| Compound | Symmetry | Case | Theory | Remark | Formation energy [eV] |
|---|---|---|---|---|---|
| La3RhAl3Ge2 | P31m, trigonal | neutral V_La center, relative to the pure elements, supercell of 27 atoms | r2SCAN meta-GGA | - | 3.4 |
| TaRu2Pt | P4/mmm, tetragonal | neutral V_Pt center, relative to the pure elements, supercell of 32 atoms | N12 | doubtful: it includes the strain energy of another functional's geometry | 4.2 |